DFT results

Formula	Case	Functional	Remark	Quadrupole coupling constant C_Q of ¹¹⁵In [MHz]
amorphous InGaZnO$_{4}$ generated with a cooling rate of 3 K/ps	In atom (bonded to 6 O; 2.60 Å from the defect) at interstitial H (charge +1; as a hydroxyl; nearest metals Ga at 2.5 Å, Ga at 2.6 Å, In at 2.6 Å, In at 2.7 Å and In at 2.7 Å)	HSE06 on r2SCAN geometries	such values missed their lab check, which had only other elements; a learned potential made the glass	-405